crystal  symmetry  system  functional  remark  result
GaSc3O6  R-3, #148  at 3 GPa  MACE-MPA-0 (machine-learned potential)  -  mean atomic volume 12 Å³ per atom
SnCdSSe  -  sheet, -0.8% biaxial strain in its plane  SCAN  doubtful  E_vac − E_VBM 4.1 eV